First-principles data

AgBaPS4 (I-4); HSE06+BSE; electron–hole binding energy of the lowest direct excitonic state: 0.713 eV; lowest dipole-allowed exciton energy: 3.017 eV; optical reflectivity at a wavelength of 589 nm: 15.84 %; index of refraction n for 589 nm light: 2.322
CF4 phase II, at 4 GPa; HSE06+BSE; electron–hole binding energy of the lowest direct excitonic state: 3.380 eV; lowest dipole-allowed exciton energy: 10.15 eV; n_BSE(589 nm): 1.402
VNbAl2O8 (Pmma), +2.4% biaxial strain in the (001) plane; HSE06+BSE; electron–hole binding energy of the lowest direct excitonic state: 1.573 eV; lowest dipole-allowed exciton energy: 3.385 eV; n_BSE(589 nm): 2.112
Cl (Fmmm); HSE06+BSE; electron–hole binding energy of the lowest direct excitonic state: 2.813 eV; lowest dipole-allowed exciton energy: 2.669 eV
bromoform (CHBr3) (P6_3), at 1.5 GPa; HSE06+BSE; electron–hole binding energy of the lowest direct excitonic state: 1.614 eV; lowest dipole-allowed exciton energy: 3.904 eV; n_BSE(589 nm): 2.028
HfLi2F6 (P-31m); G0W0+BSE; electron–hole binding energy of the lowest direct excitonic state: 3.282 eV; lowest dipole-allowed exciton energy: 9.554 eV; n_BSE(589 nm): 1.501
C4SO7 (R3); HSE06+BSE; electron–hole binding energy of the lowest direct excitonic state: 0.904 eV; lowest dipole-allowed exciton energy: 2.872 eV; n_BSE(589 nm): 2.534
SrO2 (I4/mmm), at 12 GPa; HSE06+BSE; electron–hole binding energy of the lowest direct excitonic state: 1.218 eV; n_BSE(589 nm): 1.905
NbTaY2O8 (P2), on the lattice of In2TaNbO8; HSE06+BSE; electron–hole binding energy of the lowest direct excitonic state: 0.932 eV; lowest dipole-allowed exciton energy: 4.857 eV; optical reflectivity at a wavelength of 589 nm: 14.14 %; index of refraction n for 589 nm light: 2.206
SnHfFeLiO6 (R3), on the lattice of LiFeHfTiO6; HSE06+BSE; electron–hole binding energy of the lowest direct excitonic state: 0.971 eV; lowest dipole-allowed exciton energy: 3.773 eV; n_BSE(589 nm): 2.085
C2Cl3N (Cmc21), at 3 GPa; HSE06+BSE; electron–hole binding energy of the lowest direct excitonic state: 1.833 eV; lowest dipole-allowed exciton energy: 5.066 eV; n_BSE(589 nm): 1.865
BaCF (C2/m), +1.5% shear strain between [100] and [010]; HSE06+BSE; electron–hole binding energy of the lowest direct excitonic state: 1.317 eV; n_BSE(589 nm): 1.829